Simulation summary

| Compound | Case | Theory | Remark | Result |
|---|---|---|---|---|
| antipolar orthorhombic (Pbca) Hf0.5Zr0.5O2 where Sn occupies 6.25% of the cation sites and uncompensated vacancies occupy 1.56% of the O sites | stress-free, one quasi-random Hf15Zr15Sn2O63 cell | r²SCAN+rVV10 | - | effective coordination of Sn atoms 6.2; average bond length of Sn 2.218 Å; effective coordination of Hf atoms 6.8; average bond length of Hf 2.132 Å; effective coordination of Zr atoms 6.7; average bond length of Zr 2.145 Å |
| polar Pca2₁ phase of HfO2 with 6.25 cat.% Sn | (111) film at +2% biaxial strain, one quasi-random Hf30Sn2O64 cell | r²SCAN+rVV10 | - | effective coordination of Sn atoms 6.1; average bond length of Sn 2.098 Å; effective coordination of Hf atoms 6.6; average bond length of Hf 2.138 Å; effective coordination of O atoms 3.3; average bond length of O 2.136 Å |
| monoclinic Hf0.5Zr0.5O2, space group P21/c, with Sn substituted on 12.5% of the cation sublattice | stress-free, one quasi-random Hf14Zr14Sn4O64 cell | r²SCAN+rVV10 | - | effective coordination of Sn atoms 6.5; average bond length of Sn 2.113 Å; effective coordination of Hf atoms 6.7; average bond length of Hf 2.127 Å; effective coordination of Zr atoms 6.7; average bond length of Zr 2.138 Å |
| non-polar orthorhombic (Pbcn) HfO2 with Sn on 6.25% of the cation sites | stress-free, one quasi-random Hf30Sn2O64 cell | r²SCAN+rVV10 | - | effective coordination of Sn atoms 5.9; average bond length of Sn 2.066 Å; effective coordination of Hf atoms 5.9; average bond length of Hf 2.081 Å; effective coordination of O atoms 2.9; average bond length of O 2.080 Å |
| Sn-doped polar orthorhombic (Pca2_1) HfO2 with Sn on 6.25% of the cation sites and uncompensated vacancies on 3.12% of the O sites | stress-free, one quasi-random Hf30Sn2O62 cell | r²SCAN+rVV10 | - | effective coordination of Sn atoms 4.8; average bond length of Sn 2.264 Å; effective coordination of Hf atoms 6.6; average bond length of Hf 2.125 Å; effective coordination of O atoms 3.4; average bond length of O 2.128 Å |
| Sn-doped polar orthorhombic (Pca2_1) HfO2 with Sn on 3.12% of the cation sites and uncompensated vacancies on 1.56% of the O sites | stress-free, one quasi-random Hf31SnO63 cell | r²SCAN+rVV10 | - | effective coordination of Sn atoms 5.4; average bond length of Sn 2.284 Å; effective coordination of Hf atoms 6.7; average bond length of Hf 2.128 Å; effective coordination of O atoms 3.4; average bond length of O 2.130 Å |
| perovskite SrTiO3 with 6 Sn for Ti in 8 formula units | one quasi-random cell, stress-free, space group P21 | r²SCAN+rVV10 | not checked against measurements | Sn-site ECoN 6; max. Sn displacement from ideal site 0.02 Å; average Ti bond length 1.954 Å; length of the shortest bond to any titanium atom 1.861 Å; Ti-site ECoN 5.6; max. Ti displacement from ideal site 0.11 Å |
| rutile TiO2 with 4 Sn for Ti in 8 formula units | one quasi-random cell, stress-free, space group Cm | r²SCAN+rVV10 | not checked against measurements | Sn-site ECoN 6; max. Sn displacement from ideal site 0.04 Å; max. O displacement from ideal site 0.10 Å |